We ran B2GP-PLYP-D3(BJ)//ωB97X-D3(BJ) on gaseous SeO2(OH) (name: hydroxodioxoselenium) (remark: not checked against measurements) and found that its vertical ionization energy is 11.61 eV, its adiabatic ionization energy is 10.22 eV, its vertical electron affinity is 3.42 eV, its adiabatic electron affinity is 3.94 eV and its anion vertical detachment energy is 4.25 eV. When W_{i} migration in ZrB2 in P6/mmm is calculated with PBEsol on r2SCAN geometries (remark: not checked against measurements; a lower path may be missing), the migration barrier (within the (001) plane) is 2.15 eV, the upper bound on the migration barrier (in all three dimensions) is 2.29 eV and the migration barrier as a true interstitial, never resting on a host atom's site is 1.91 eV.